We ran r2SCAN on CaCuTeF in P4/nmm (remark: doubtful) and found that its hole conductivity effective mass (directional harmonic mean) is 0.539 m_0.

When Zr3AgAl3Si2 in P-62m, no. 189 is calculated with LDA, the cell volume per atom is 16.7 A^3/atom.

We ran r2SCAN on Zr3Pd4BiAs3 in I222 and found that its maximum zone-centre phonon frequency ω_max of the modelled cell is 244.4 cm-1 and its Zr3Pd4As4–Zr3Pd4Bi4 mixing energy (I-42m endmembers as reference) is 23.04 meV/atom.

We ran LAK on WAl2Cu in P4/mmm, no. 123 (remark: doubtful) and found that its avg. Fermi velocity vF is 6.132 10⁵ m/s.